Calculated properties

r2SCAN ΔSCF gives Mg_Zn in monoclinic IGZO (space group P2/m) (Ga and Zn ordered in rows, charge 0, atom: Zn with 5 O at 1.97 to 2.36 Å, 3.2 Å from the defect) (remark: such values missed their lab check, which had only other elements) a Zn 2p core-level shift relative to the perfect crystal of 0.05 eV, a Zn 2p initial-state CLS vs. defect-free bulk of 0.05 eV and a ΔE_B(Zn 2p) due to final-state effects (vs. the pristine host) of 0.00 eV.
DFT-HSE06 predicts that N_Se defect in a free-standing GaSe monolayer (remark: such sites, shapes and spins missed their lab check) has a total spin magnetization for charge state -1 of 0.0 Bohr magnetons, a d_min(N–Ga) in charge state -1 of 1.90 Å and a Bader (QTAIM) charge of the N atom, q = -1 of -1.56 e.